Calculated properties

formula; space group; theory; result
LiMgMn2Te4; I-4; r²SCAN; "ρ_calc 4.28 g/cm^3; decomposition energy (negative if stable) 83 meV/atom; cohesive energy Ec 3.06 eV atom⁻¹; total density of states (TDOS) at EF 0.43 per eV per atom"
Hf3Zr5O15; Fmm2; r²SCAN; "shear elastic modulus 54 GPa; Young's modulus 148 GPa"